With HSE06, we obtain for K<sub>4</sub>AgAuP<sub>2</sub> (space group C2/m) a calculated E<sub>g</sub>^dir of 1.71 eV, a calculated E<sub>g</sub>^SOC of 1.60 eV and a calculated lowest direct bandgap including spin-orbit interaction of 1.66 eV. Calculations on KGaZrCl<sub>6</sub> (space group P4<sub>2</sub>nm) with HSE06 yield a calculated E<sub>g</sub>^dir of 3.67 eV and a calculated E<sub>g</sub>^SOC of 3.62 eV. With HSE06, we obtain for Na<sub>3</sub>PuO<sub>4</sub> (space group Cmmm) a calculated E<sub>g</sub>^dir of 3.17 eV. With HSE06, we obtain for Hf<sub>2</sub>TeS<sub>6</sub> (space group C2/m) a calculated E<sub>g</sub>^dir of 1.96 eV, a calculated E<sub>g</sub>^SOC of 1.75 eV and a calculated lowest direct bandgap including spin-orbit interaction of 1.96 eV. Calculations on Sr<sub>2</sub>ZnO<sub>3</sub> (space group Immm) with HSE06 yield a calculated E<sub>g</sub>^dir of 2.47 eV and a calculated E<sub>g</sub>^SOC of 2.41 eV. Calculations on C<sub>20</sub>H<sub>12</sub>F<sub>4</sub>N<sub>2</sub> (space group P2<sub>1</sub>/c) with r2SCAN+rVV10 yield a calculated E<sub>g</sub>^dir of 2.41 eV. Calculations on LiSr2BiO (space group P4/mmm) with HSE06 yield a calculated E<sub>g</sub>^dir of 0.48 eV, a calculated E<sub>g</sub>^SOC of 0.10 eV and a calculated lowest direct bandgap including spin-orbit interaction of 0.10 eV. With HSE06, we obtain for C<sub>12</sub>H<sub>8</sub>F<sub>6</sub>O<sub>3</sub> (space group P-1) a calculated E<sub>g</sub>^dir of 4.20 eV and a calculated E<sub>g</sub>^SOC of 4.20 eV.